α-cristobalite SiO2(101), θ(F) = 4.9 nm⁻², ligand transfer F* + SiCl4 → Cl* + SiFCl3, which hands Cl to a top Si atom (originally bonded to 3 O and 1 F), surface unit cell of 1.63 nm²
functional: transition-state theory on RPBE//r²SCAN+rVV10
remark: r2SCAN+rVV10 missed its lab check on barriers
log10 of the rate per vacant site in s⁻¹ for barrier crossing from the gas phase, 1 Torr and 150 °C: -30.3
log10 of the rate per vacant site in s⁻¹ for barrier crossing from the gas phase, 1 Torr and 250 °C: -24.3
log10 of the rate per vacant site in s⁻¹ for barrier crossing from the gas phase, 1 Torr and 350 °C: -20.2

Si(100)-(2×1):H with one H on each dimer atom, etch step (*O)2(*SiH)SiF + HF(g) → (*O)2SiF2 + *SiH2 (HF breaking the Si-Si dimer bond; O inserted in two of its back bonds), surface unit cell of 1.18 nm²
functional: transition-state theory on ωB97M-V//r²SCAN+rVV10 with a CCSD(T) cluster correction
remark: r2SCAN+rVV10 missed its lab check on barriers
log10 of the rate per vacant site in s⁻¹ for barrier crossing from the gas phase, 1 Torr and 25 °C: -23.7
log10 of the rate per vacant site in s⁻¹ for barrier crossing from the gas phase, 1 Torr and 250 °C: -12.3
log10 of the rate per vacant site in s⁻¹ for barrier crossing from the gas phase, 1 Torr and 600 °C: -6.1
common logarithm of the elementary-step rate constant in s⁻¹ at 25 °C, referenced to the adsorbed state: -18.0
common logarithm of the elementary-step rate constant in s⁻¹ at 250 °C, referenced to the adsorbed state: -5.2